DFT results

crystal & symmetry & functional & remark & highest zone-center phonon [cm⁻¹] \\
\hline
AuBa₂P & R3̄m, No. 166 & MACE-MPA-0 (machine-learned potential) & without LO-TO splitting & 176 \\
Ti4NbGa3 & I4/mmm & DFT-PBEsol & without LO-TO splitting & 285 \\